Computed values

compound; system; theory; result
gas-phase protolysis Ir(CH2CHCHCH2)Cp + CH3OH → Ir(CH2CHCHCH2)(CH3O) + CpH; -; ωB97X-D3(BJ); "length of the reacting Ir–C bond in the first reactant 2.19 Å; Mayer bond order (MBO) of the reactive Ir–C bond in the first reactant 2.16; q_Hirshfeld(Ir) in the first reactant 0.15 e; d(H–O) of the reacting bond in the second reactant 0.96 Å; Mayer bond order (MBO) of the reactive H–O bond in the second reactant 0.98"
the transition state of the gas-phase silylation Ir(EtCp)(CO)2 + SiH4 → Ir(SiH3)(CO)2 + EtCpH; "singlet path, step 1 of 2; EtCpH: 1-ethylcyclopentadiene"; ωB97X-D3(BJ); "Ir–C separation for the bond that undergoes scission in the reaction 2.13 Å; Mayer bond order of the Ir–C bond broken in the reaction 1.67; H–Si separation for the bond that undergoes scission in the reaction 1.55 Å; Mayer bond order of the H–Si bond broken in the reaction 0.77; Ir–Si distance (bond formed in the reaction) 2.78 Å; Mayer bond order of the Ir–Si bond formed in the reaction 0.25"